Calculated properties

Formula; Symmetry; Functional; Spin-spiral rotation angle per unit length (generalized Bloch theorem) [° per nm]
V₃(PO₄)₂ (vanadium(II) phosphate); Cmce; LDA+U; 274